Crystal; Method; Remark; Activation barrier from the separately adsorbed reactants [eV]
cyclo[CCHCH2CH(O)CHCH]* + O* → cyclo[CCHCHCH(O)CHCH]* + OH* on Ru(10-15); rev-vdW-DF2; this method missed its lab check; 1.70